Computed values

Pr4Mg4H (space group P4/mmm) was studied in r²SCAN, where its mass density equals 4.58 g cm⁻³ and its density of states at the Fermi energy equals 0.695 per eV per atom. Within r2SCAN+rVV10, PtGeAs (space group Pbca) is found to have a mass density of 10.66 g cm⁻³, a formation energy ΔEcp relative to the most competing phases of -5 meV/atom and a crystal binding energy relative to isolated atoms of 4.89 eV per atom. BaRu2P2 (space group I4/mmm, #139) was studied in PBE, where its mass density equals 6.64 g cm⁻³, its formation energy ΔEcp relative to the most competing phases equals -289 meV/atom, its crystal binding energy relative to isolated atoms equals 5.43 eV per atom and its density of states at the Fermi energy equals 0.34 per eV per atom. Within r²SCAN, NbSe2Cl2 (space group C2/m, #12) is found to have a mass density of 4.28 g cm⁻³, a formation energy ΔEcp relative to the most competing phases of 2 meV/atom and a crystal binding energy relative to isolated atoms of 3.94 eV per atom.